Q: What does DFT-PBEsol give for manganese diffusion along the Σ11 (113)[1$\bar{1}$0] symmetric tilt grain boundary in face-centered cubic iridium (remark: the same calculation in r2SCAN missed its lab check)?
A: The Mn_Ir–V_Ir pair migration barrier along [1$\bar{1}$0] is 1.19 eV and the Mn_Ir–V_Ir pair migration barrier along [33$\bar{2}$] is 2.56 eV.